Simulation summary

At the TASK on r²SCAN geometries level, the P6₃mc phase of ZnO with 1.39% of its zinc atoms replaced by vanadium (5.9×10²⁰ cm⁻³) (periodic array of neutral dopants, at the undoped r2SCAN lattice, no spin-orbit coupling) (remark: not checked against measurements) shows a share of the conduction band edge on V of 0.4 % and a spin splitting of the conduction band edge (minority minus majority) of 0.019 eV.
At the HSE06 on r²SCAN geometries level, a Zn atom (bonded to 4 O; 3.67 Å from the defect) at an O vacancy with one H 2.2 Å away (charge -1; as H on metal; the missing O was bonded to 1 Ga and 3 Zn; the metals nearest to the vacant site are Ga at 1.5 Å, Zn at 1.7 Å, Zn at 1.8 Å, Zn at 2.0 Å and Ga at 3.3 Å) in amorphous gallium zinc oxide with an atomic Ga:Zn ratio of 1:1 (remark: such values missed their lab check; a learned potential made the glass; metals trap two of the electrons; the sign means little, as η is near 1) shows a quadrupole coupling C_Q of ⁶⁷Zn of -21.3 MHz.
According to r²SCAN, an O atom (bonded to 3 Zn; to 1 In and 3 Zn without the defect; 3.08 Å from the defect) at an O vacancy with one H 3.4 Å away (charge -1; as H on metal; the missing O was bonded to 1 Ga and 3 Zn; the metals nearest to the vacant site are Zn at 1.5 Å, Ga at 1.6 Å, Zn at 2.8 Å, Zn at 3.3 Å and Zn at 3.4 Å) in a-InGaZnO (In:Ga:Zn = 1:1:2) (remark: not checked against measurements; a learned potential made the glass; metals trap two of the electrons, and in HSE06 such forms are almost never as stable as charge +1; without the cell's charged background, about 0.2 eV higher per unit of positive charge; with the core hole its sign may differ) has an initial-state O 1s binding-energy shift (relative to its element's mean in the defect-free film) of -0.76 eV and an initial-state O 1s binding-energy shift (relative to the same atom without the defect) of -0.47 eV.
At the r²SCAN level, the O-B pair (O_i–B_Ge) in zinc-blende Si0.5Ge0.5 (an ordered alloy, charge -1, Cs symmetry, local vibrational mode: the 2nd highest of 11) shows a share of the mode's kinetic energy (on the defect's B) of 0.60, a share of the mode's kinetic energy (on a Si 1.59 Å from the defect's O) of 0.34, a share of the mode's kinetic energy (on the defect's O) of 0.05 and an angle of the motion from a ⟨111⟩ direction (for the defect's B) of 5 degrees.
At the PBEsol level, the band of the bend of OH bonded to two Hf (mixed with the bend of OH bonded to Hf and Mo; the 3rd highest in wavenumber of 4 such; one mode per cell) at the reacting site after the step O-H* + MoO2Cl2 → O-MoO2Cl* + HCl on a-HfO2 (6.7 OH/nm²) (1.2 nm² cell) (remark: such values missed their lab check in r2SCAN+rVV10; one small patch, and a learned potential made the glass; the product may have lower forms) shows a harmonic wavenumber of 729 cm-1.
According to r²SCAN molecular dynamics, the recoil ejection of Mo from the surface of pristine Mo(110) after an uptake of 4.8 Cl atoms nm⁻² (kick along the outward normal to the Mo atom, which has 10 Mo-Mo and 2 Mo-Cl bonds to the surface and lies 1.82 Å below the highest atom, 0.84 nm² cell at 0 K, one trajectory after a recoil of 9.989 eV) has a gain in potential energy (at 13.31 fs) of 1.52 eV, a gain in potential energy (at 25.01 fs) of 3.31 eV, a gain in potential energy (at 42.11 fs) of 3.59 eV, a gain in potential energy (at 62.17 fs) of 5.06 eV, a gain in potential energy (at 85.78 fs) of 6.83 eV and a gain in potential energy (at 112.5 fs) of 7.71 eV.
At the TASK level, an O vacancy with added H near the interface of amorphous Hf0.5Zr0.5O2 on amorphous SiO2 (1.2 Å into the amorphous Hf0.5Zr0.5O2 from interface 1) (remark: one site in one model; the passivant doesn't stay bonded at the defect; includes a wider rearrangement of the stack; the same calculation in HSE06 missed its lab check) shows a transition level above valence band of amorphous Hf0.5Zr0.5O2 (+3/+1) of 2.68 eV.
According to HSE06, polar orthorhombic (Pca21) Hf0.25Zr0.75O2 with Mg on 3.12% of the cation sites and compensating vacancies on 1.56% of the O sites (stress-free, one quasi-random Zr24Hf7MgO63 cell) (remark: not checked against measurements) has a calculated band gap (counting any defect levels) of 5.23 eV.
According to rev-vdW-DF2, the elementary step SiHCl3* → SiCl3* + H* on CoSi(100) (Co/Si termination, CH2CHCH2 precoverage 3.4 nm⁻²) (1.17 nm² cell) (remark: this method missed its lab check on clean surfaces' barriers; the layer rearranges into a higher form than its reference, and a lower one may exist) has an activation barrier from the adsorbed reactant of 0.11 eV and an energy of the transition state relative to the gas-phase reactant of -0.77 eV.
At the PBEsol level, the band of the O-H stretch of OH bonded to two Al (one mode per cell) at the reacting site before the step O-SiMe3* + TiCl4 → O-TiCl3* + SiMe3Cl (earlier: SiMe3(NMe2) binds at O-H and loses NMe2 as HNMe2) on hydroxylated α-Al2O3(0001), with 15.3 bridging OH per nm² (1.4 nm² cell) (remark: not checked against measurements) shows an infrared intensity (per cell, field normal to the surface) of 1.1 km/mol.
At the r²SCAN+rVV10 level, a single Nb atom adsorbed on Ir(111) (remark: this method missed its lab check on metal adatoms) shows an adsorption energy from the free atom (negative if bound) of -7.089 eV.
At the ωB97M-V//ωB97X-D3(BJ) level, the gas-phase abstraction NbH3Cp2 + NH2 → NbH2Cp2 + NH3 (remark: this method missed its lab check on activation energies) shows an activation enthalpy at 298 K (from separated reactants, doublet path) of -10.5 kJ/mol.